* Fm-3m LiF(100) on I-42d MgGeP2(001): r2SCAN+rVV10 with HSE06 band edges band offset VBM(LiF) − VBM(MgGeP2) -5.78 eV, band offset CBM(LiF) − CBM(MgGeP2) 3.98 eV
* lithium iodide (100) on a zinc orthostannate (001) [spinel (100)] substrate: r2SCAN+rVV10 shortest nearest-neighbour distance across the interface 1.81 Å
* molybdenum(110) on a B-type pentoxide-structured niobium pentoxide (110) substrate: r2SCAN+rVV10 interface spacing 1.38 Å
* gold(111) contact on lanthanum oxyselenide (01-11): r2SCAN+rVV10 with HSE06 band edges (remark: this method failed a lab check: a barrier's change between two metals on one substrate) Schottky barrier height for electrons 1.93 eV, Schottky barrier height for holes 1.33 eV
* Fm-3m Cu(111) on Fm-3m K2Te(111): r2SCAN+rVV10 with HSE06 band edges (remark: this method failed a lab check: a barrier's change between two metals on one substrate) Schottky barrier height for electrons 0.393 eV, Schottky barrier height for holes 2.39 eV
* CoNi3Si8 (space group Pm-3m, no. 221): r2SCAN+rVV10 work of adhesion W_ad on SrTiO3(001) (r2SCAN+rVV10) 2.04 J/m^2
* I4/mmm In(101) on Pm-3m KZnF3(100): r2SCAN+rVV10 with HSE06 band edges (remark: this method failed a lab check: a barrier's change between two metals on one substrate) Schottky barrier height for electrons 2.11 eV, Schottky barrier height for holes 4.27 eV
* Fm-3m LiBr(100) on I41/a SrMoO4(001): r2SCAN+rVV10 work of separation (WoS) 0.712 J/m^2, shortest nearest-neighbour distance across the interface 2.00 Å, interface dipole potential step ΔV 0.511 eV
* Fm-3m SrF2(110) on P4mm BaTiO3(110), fit 3: r2SCAN+rVV10 with HSE06 band edges band offset VBM(SrF2) − VBM(BaTiO3) -3.47 eV, band offset CBM(SrF2) − CBM(BaTiO3) 2.32 eV
* potassium zinc fluoride (100) on a barium orthostannate (001) substrate: r2SCAN+rVV10 with HSE06 band edges band offset VBM(KZnF3) − VBM(Ba2SnO4) -2.01 eV, band offset CBM(KZnF3) − CBM(Ba2SnO4) -0.0511 eV
* calcium telluride (100) on a barium cerate (010) substrate: r2SCAN+rVV10 work of separation (WoS) 0.921 J/m^2, shortest nearest-neighbour distance across the interface 2.39 Å, interface dipole potential step ΔV 3.25 eV
* sodium fluoride (100) on a Na4OI2(001) substrate, fit 2: r2SCAN+rVV10 with HSE06 band edges band offset VBM(NaF) − VBM(Na4OI2) -3.26 eV, band offset CBM(NaF) − CBM(Na4OI2) 1.85 eV
* 2D heterostructure ZrSSe/MoSSe: r2SCAN+rVV10 with HSE06 band edges (remark: this method failed a lab check: barrier for holes) band offset VBM(MoSSe) − VBM(ZrSSe) 0.692 eV
* magnesium titanate (10-14) on a potassium trisulfide (100) substrate: r2SCAN+rVV10 work of separation (WoS) 0.677 J/m^2, shortest nearest-neighbour distance across the interface 2.52 Å, interface dipole potential step ΔV 0.301 eV
* Sc5Ti6B10C6 (space group P-3m1): r2SCAN+rVV10 volumetric mass density 4.23 g cm⁻³, formation energy ΔE_cp relative to the most competing phases 27 meV per atom, atomisation energy per atom 6.86 eV per atom, density of states at the Fermi energy 0.22 per eV per atom
* boron phosphide (110) on an AlInP2(112) [zincblende (110)] substrate: r2SCAN+rVV10 with HSE06 band edges band offset VBM(BP) − VBM(AlInP2) 0.423 eV, band offset CBM(BP) − CBM(AlInP2) 0.187 eV
* cesium oxide (0001) on a lithium hydride (100) substrate: r2SCAN+rVV10 work of separation (WoS) 0.198 J/m^2, shortest nearest-neighbour distance across the interface 3.53 Å, interface dipole potential step ΔV -0.0597 eV
* In0.375Al0.5Ga0.125N/AlN on GaN(0001): HSE06 with spin–orbit coupling band offset CBM(AlN) − CBM(In0.375Al0.5Ga0.125N) 1.90 eV, calculated band gap E_g of AlN 5.08 eV
* Hf3SiC2 (space group P63/mmc, no. 194), compare: mixture: LDA against the same mixture relaxed again LDA energy relative to the mixture of competing phases 36 meV per atom
* Pd5B2(100) on a 4H silicon carbide (11-20) substrate: r2SCAN+rVV10 (remark: this method failed a lab check: work of separation) work of separation (WoS) 2.86 J/m^2
* copper(100) contact on zirconium oxysulfide (100): r2SCAN+rVV10 with HSE06 band edges (remark: this method failed a lab check: a barrier's change between two metals on one substrate) Schottky barrier height for electrons 0.996 eV, Schottky barrier height for holes 2.49 eV
* copper disulfide (100) on a beryllium sulfide (110) substrate: r2SCAN+rVV10 (remark: this method failed a lab check: work of separation) work of separation (WoS) 0.195 J/m^2
* YPt2(110) contact on potassium antimonide (0001), fit 2: r2SCAN+rVV10 with HSE06 band edges (remark: this method failed a lab check: a barrier's change between two metals on one substrate) Schottky barrier height for electrons -0.424 eV, Schottky barrier height for holes 1.29 eV
* beryllium oxide (10-10) on a beryllium aluminate (100) substrate: r2SCAN+rVV10 work of separation (WoS) 2.94 J/m^2, shortest nearest-neighbour distance across the interface 1.64 Å, interface dipole potential step ΔV -0.337 eV